DFT results

Calculations on scandium zirconium nitride (Sc₄ZrN₄) in R3̄m, #166 with DFT (r2SCAN) yield a shear modulus of 94 GPa and a tensile modulus of 236 GPa.
With DFT (r2SCAN), we obtain for SrSb in P-62m a shear modulus of 20 GPa and a tensile modulus of 51 GPa.